DFT results

[r²SCAN+rVV10] RbNb₄Br₁₁ (Pmma, orthorhombic), (001) surface plane, outermost layer a half layer of Rb, subsurface Br: average surface stress (f_xx + f_yy)/2 (positive in tension) = 0.0 N/m
[DFT (r2SCAN)] YMg₁₁Pd (C2/m, monoclinic), (010) surface plane, outermost layer a half layer of Mg, subsurface 2 Mg and 2 Mg: average surface stress (f_xx + f_yy)/2 (positive in tension) = 0.2 N/m
[r²SCAN+rVV10] InSiS₃ (P3̄1m, trigonal), (21̄1̄5) surface plane, outermost layer 3 S (out of In₂S₆), subsurface Si, In₂S₃ (out of In₂S₆) and Si: average surface stress (f_xx + f_yy)/2 (positive in tension) = 0.2 N/m
[DFT (r2SCAN)] HfZr₂FeCu₂Al₃ (Amm2, orthorhombic), (010) surface plane, outermost layer Zr, subsurface Cu: average surface stress (f_xx + f_yy)/2 (positive in tension) = 1.3 N/m
[DFT (r2SCAN)] Al8Ge (I4/mmm), (301) surface, ending in Al8Ge over Al8Ge: average surface stress (f_xx + f_yy)/2 (positive in tension) = 2.1 N/m
[DFT (r2SCAN)] Co₅Ir (C2/m, monoclinic), (001) surface plane, outermost layer a half layer of Ir, subsurface Co: average surface stress (f_xx + f_yy)/2 (positive in tension) = 2.9 N/m
[DFT (r2SCAN)] SrAgGa (P-6m2), (0001) surface, ending in half a plane of Sr over AgGa: average surface stress (f_xx + f_yy)/2 (positive in tension) = 0.5 N/m
[DFT (r2SCAN)] CuNiS₂ (Cmc2₁, orthorhombic), (010) surface plane, outermost layer S, subsurface Ni: average surface stress (f_xx + f_yy)/2 (positive in tension) = 0.6 N/m
[DFT (r2SCAN)] fcc Fe (Fm-3m), (110) surface, ending in Fe over Fe: average surface stress (f_xx + f_yy)/2 (positive in tension) = 2.3 N/m
[DFT (r2SCAN)] Dy₂Al₃Si₂ (C2/m, monoclinic), (001) surface plane, outermost layer Si, subsurface Dy: average surface stress (f_xx + f_yy)/2 (positive in tension) = 2.3 N/m
[DFT (r2SCAN)] Er₂Pd₂In (P4/mbm, tetragonal), (100) surface plane, outermost layer a half layer of In, subsurface Pd: average surface stress (f_xx + f_yy)/2 (positive in tension) = 0.7 N/m
[DFT (r2SCAN)] NdPdSn (Pnma, orthorhombic), (001) surface plane, outermost layer Nd, subsurface PdSn: average surface stress (f_xx + f_yy)/2 (positive in tension) = 1.5 N/m
[DFT (r2SCAN)] TiNb₅C₅ (C2/m, monoclinic), (010) surface plane, outermost layer TiNb₅C₅, subsurface TiNb₅C₅: average surface stress (f_xx + f_yy)/2 (positive in tension) = 2.5 N/m
[DFT (r2SCAN)] 9R-BaRuO3 (R-3m), (10-14) surface, ending in half a plane of O over Ru: average surface stress (f_xx + f_yy)/2 (positive in tension) = 1.0 N/m
[r²SCAN+rVV10] Pr₂USe₅ (Pnma, orthorhombic), (100) surface plane, outermost layer a half layer of Se, subsurface U (remark: 4f levels left out): average surface stress (f_xx + f_yy)/2 (positive in tension) = -0.1 N/m
[r²SCAN+rVV10] C₁₈H₃₀CdN₄O₆S₂ (P1̄, triclinic), (111) surface plane, outermost layer 2 H, subsurface OH (out of OH₂), H (out of OH₂) and C: average surface stress (f_xx + f_yy)/2 (positive in tension) = 0.1 N/m
[DFT (r2SCAN)] V₅Se₄ (C2/m, monoclinic), (100) surface plane, outermost layer Se, subsurface V: average surface stress (f_xx + f_yy)/2 (positive in tension) = 0.3 N/m
[DFT (r2SCAN)] TiNiP (Pnma, orthorhombic), (100) surface plane, outermost layer Ti, subsurface Ni: average surface stress (f_xx + f_yy)/2 (positive in tension) = -0.5 N/m
[r²SCAN+U+rVV10] RbCrI₃ (C2/c, monoclinic), (100) surface plane, outermost layer I, subsurface Rb: average surface stress (f_xx + f_yy)/2 (positive in tension) = 0.2 N/m
[DFT (r2SCAN)] NiGe (C2/m, monoclinic), (010) surface plane, outermost layer NiGe, subsurface NiGe: average surface stress (f_xx + f_yy)/2 (positive in tension) = 2.4 N/m
[DFT (r2SCAN)] YbOs₂Si₂ (I4/mmm, tetragonal), (001) surface plane, outermost layer a half layer of Yb, subsurface Si: average surface stress (f_xx + f_yy)/2 (positive in tension) = 0.2 N/m
[DFT (r2SCAN)] MgTiN2 (R-3m), (10-110) surface, ending in N over MgTi: average surface stress (f_xx + f_yy)/2 (positive in tension) = -0.7 N/m
[DFT (r2SCAN)] Bi₂OS₂ (Cmc2₁, orthorhombic), (100) surface plane, outermost layer Bi₂OS₂, subsurface Bi₂OS₂: average surface stress (f_xx + f_yy)/2 (positive in tension) = -0.2 N/m
[DFT (r2SCAN)] La2PdGa10 (I4/mmm), (116) surface, ending in Ga over 3 Ga: average surface stress (f_xx + f_yy)/2 (positive in tension) = 2.7 N/m
[DFT (r2SCAN)] Ti2Rh (I4/mmm), (110) surface, ending in Ti2Rh over Ti2Rh: average surface stress (f_xx + f_yy)/2 (positive in tension) = 1.7 N/m
[DFT (r2SCAN)] Sc₅Se₆ (C2/m, monoclinic), (131) surface plane, outermost layer Sc₅Se₆, subsurface Sc₅Se₆: average surface stress (f_xx + f_yy)/2 (positive in tension) = 1.3 N/m
[r²SCAN+rVV10] CsI₄ (P2₁/c, monoclinic), (102) surface plane, outermost layer I, subsurface CsI: average surface stress (f_xx + f_yy)/2 (positive in tension) = 0.0 N/m
[DFT (r2SCAN)] La₂NiAgZn (P2₁/m, monoclinic), (101̄) surface plane, outermost layer La, subsurface Ag: average surface stress (f_xx + f_yy)/2 (positive in tension) = 0.0 N/m
[DFT (r2SCAN)] Sr3Ru2O7 (Ccce), (010) surface, ending in O over Sr: average surface stress (f_xx + f_yy)/2 (positive in tension) = 1.6 N/m
[DFT (r2SCAN)] Mg₉Si₅ (P6₃/m, hexagonal), (112̄3) surface plane, outermost layer Si, subsurface Mg₂Si₃, Si and Mg: average surface stress (f_xx + f_yy)/2 (positive in tension) = 0.5 N/m
[DFT (r2SCAN)] Ca₈Ga₂Al (C2/m, monoclinic), (201) surface plane, outermost layer Ca, subsurface 2 Ca: average surface stress (f_xx + f_yy)/2 (positive in tension) = 0.9 N/m
[DFT (r2SCAN)] Pr2Zn6Ge3 (P-62m), (10-10) surface, ending in Ge over Pr: average surface stress (f_xx + f_yy)/2 (positive in tension) = 0.1 N/m